Simulation summary

r²SCAN run on anatase TiO2 (I41/amd) with Zr/(Zr+Ti) = 1.56% (4.6×10²⁰ cm⁻³), ordered neutral dopants, r2SCAN lattice parameters of the pristine host, site symmetry -42m (remark: not checked against measurements) finished: mean NN distance dNN of Zr = 2.056 Å, smallest first-neighbour distance around zirconium = 2.026 Å, longest Zr nearest-neighbor bond length = 2.115 Å, Zr off-centering distance = 0.00 Å, average bond length of the replaced host atom before doping = 1.951 Å